First-principles data

- CeCu3Ir4O12 (Im-3): r²SCAN+U formation enthalpy -1.27 eV/atom
- CaZnH4 (I-42m): r²SCAN formation enthalpy -0.34 eV/atom
- KCrCl3 (Pnma): r²SCAN+U formation enthalpy -1.72 eV/atom [measured: KCrCl3 (phase not stated): formation enthalpy -203.7 kcal/mol]
- GdY3S6 (R3): GGA-PBE formation enthalpy -2.09 eV/atom